Computed values

Formula & Symmetry & Theory & E_mix (ref. Ga7AlP3As5 and Ga7AlSb3As5, both Pm) [meV atom⁻¹] \\
\hline
AlAs5Ga7PSb2 & Pm, No. 6 & PBEsol & 13.06 \\